Computed values

compound  symmetry  system  experiment  theory  result
CoSe  P63/mmc  at 1.5 GPa  CoSe (NiAs type, P63/mmc) at ambient pressure: a = 3.59, c = 5.27 Å; CoSe (P63/mmc) at ambient pressure: density 7.65 g/cm³ (288 to 298 K)  PBEsol  lattice constant a 3.540 Å; lattice constant c 5.088 Å; density 8.294 g/cm³; mean distance to the nearest neighbour 2.407 Å; shortest distance from Se to its first shell of neighbours 2.407 Å; longest distance from Se to its first shell of neighbours 2.407 Å
Fe2PtNi9  Cmmm  +1.6% uniaxial strain along [100]  -  PBEsol  lattice constant a 5.084 Å; lattice constant b 15.01 Å; lattice constant c 3.472 Å; density 10.47 g/cm³; mean distance to the nearest neighbour 2.452 Å; shortest distance from Pt to its first shell of neighbours 2.540 Å
cadmium zinc oxide CdZn3O4  P3m1  -1.5% (0001) biaxial strain  -  PBEsol  lattice constant a 3.244 Å; lattice constant c 11.04 Å; density 6.147 g/cm³; mean distance to the nearest neighbour 1.977 Å; shortest distance from Cd to its first shell of neighbours 2.145 Å; longest distance from Cd to its first shell of neighbours 2.187 Å
manganese titanium vanadium oxide Mn2TiVO6  P-1  -  -  PBE+U  lattice constant a 5.201 Å; lattice constant b 5.355 Å; lattice constant c 7.573 Å
intermetallic Ti2Pd3Ni3  P6_3/mmc  -  -  PBE  lattice constant a 5.377 Å; lattice constant c 8.639 Å
gallium aluminum nitride Ga2AlN3  Cm  +0.75% (001) biaxial strain  -  PBE  lattice constant a 11.82 Å; lattice constant b 3.211 Å; lattice constant c 7.530 Å; density 5.020 g/cm³; mean distance to the nearest neighbour 1.934 Å; shortest distance from Al to its first shell of neighbours 1.899 Å
TaVCo6  P-6m2  at 12 GPa  -  r²SCAN  lattice constant a 4.969 Å; lattice constant c 3.999 Å; density 11.37 g/cm³; mean distance to the nearest neighbour 2.413 Å; shortest distance from Co to its first shell of neighbours 2.349 Å; longest distance from Co to its first shell of neighbours 2.620 Å
Ge2SeTe  -  2D slab, uniaxial strain of +1% in the sheet plane, transverse to the shortest primitive vector  -  r2SCAN+rVV10  lattice constant a 4.018 Å; lattice constant b 4.395 Å; mean distance to the nearest neighbour 2.613 Å; height between the outermost atoms 8.758 Å; shortest distance from Te to its first shell of neighbours 2.763 Å; longest distance from Te to its first shell of neighbours 3.492 Å